ordered Mg0.75Zn0.25O(110) [P4/mmm, tetragonal], 4.2 Å film by r²SCAN+D4 -> specific surface energy 1.14 J m-2
GaP(110), 3.8 Å film by LDA (remark: doubtful: it includes the strain energy of another functional's geometry) -> specific surface energy 0.81 J m-2 [observed: surface energy = 0.94 J/m² ((110) face, fracture energy, fracture experiments)]
coloradoite (HgTe), (110) slab, 6.9 Å film by PBEsol -> specific surface energy 0.20 J m-2
Al2NP(11-20) [R3m, rhombohedral], 6.9 Å film by PBE+D3(BJ) (remark: doubtful: it includes the strain energy of another functional's geometry) -> specific surface energy 0.82 J m-2
ordered W0.5Mo0.5(010) [Pmm2, orthorhombic], 20.0 Å film by PBE (remark: doubtful: it includes the strain energy of another functional's geometry) -> specific surface energy 3.09 J m-2
LaCoSi(100) [P4/nmm, tetragonal], 10.0 Å film by optB86b-vdW (remark: doubtful: it includes the strain energy of another functional's geometry) -> specific surface energy 1.37 J m-2
MoGeO4 [Cmmm], (010) surface, 6.7 Å film by SevenNet-0 (machine-learned potential) (remark: not the ground state) -> specific surface energy 0.57 J m-2
Al2O3 [R3m], (11-20) surface, 9.1 Å film by PBE -> specific surface energy 1.39 J m-2 [observed: Al2O3 (phase not stated): mean surface energy = 0.905 J/m² (face)]
zinc-blende CdSe [F-43m], (110) surface, 8.7 Å film by r2SCAN -> specific surface energy 0.35 J m-2
LuScPt2Bi2 [R3m], (11-20) surface, 7.0 Å film by PBE -> specific surface energy 1.00 J m-2
Al4GeO8(001) [C2/m, monoclinic], 7.6 Å film by LAK (remark: doubtful: it includes the strain energy of another functional's geometry) -> specific surface energy 1.54 J m-2
CoNi2Si6 [Immm], (001) surface, 5.7 Å film by PET-OMat-S (machine-learned potential) -> specific surface energy 1.40 J m-2